Calculated properties

SCAN+rVV10 predicts that Sc2MgSe4 (space group R3m, no. 160) has a reciprocal of the direction-averaged inverse hole effective mass of 0.431 m_0.
optPBE-vdW predicts that InAl5P6 (space group C222, no. 21) has a reciprocal of the direction-averaged inverse hole effective mass of 0.404 m_0.
r²SCAN predicts that Ba3SrMg2P4 (space group Cm) has a reciprocal of the direction-averaged inverse hole effective mass of 0.613 m_0, a frequency of the highest optical mode at Γ in the computed cell of 302.0 cm-1 and an enthalpy of mixing ΔH_mix from the Cmc21 end members Ba2MgP2 and Sr2MgP2 of -7.701 meV atom⁻¹.
r²SCAN predicts that Ba4Cd2Bi3As (space group Cm, no. 8) (remark: doubtful: the gap is so narrow that the bands may be inverted) has a reciprocal of the direction-averaged inverse hole effective mass of 0.198 m_0.